DFT results

r²SCAN+rVV10 with HSE06 band edges gives the F_Te defect in As2Se2Te (C2/m, No. 12) an ε(-/+) − E_v of 0.69 eV and an E_c − ε(-/+) of 0.31 eV.